DFT results

HSE06 on r2SCAN geometries run on amorphous InGaZnO4, Zn atom (neighbours O at 1.92, 1.99, 2.01 and 2.01 Å; H at 1.76 Å; nearest metal Zn at 2.79 Å; 1.76 Å from the defect) at interstitial H (charge 0; as H on metal; nearest metals Zn at 1.7 Å, Zn at 1.8 Å, In at 2.4 Å, Zn at 2.5 Å and In at 3.2 Å) (remark: a learned potential made the glass; the isotropic part lacks core polarization; this form is never the stable one in HSE06) finished: isotropic part of the ⁶⁷Zn hyperfine interaction = -46.5 MHz, smallest-magnitude principal value of the ⁶⁷Zn hyperfine tensor = -31.3 MHz, ⁶⁷Zn hyperfine principal value (intermediate in magnitude) = -50.2 MHz, principal ⁶⁷Zn HFCC (largest in magnitude) = -57.9 MHz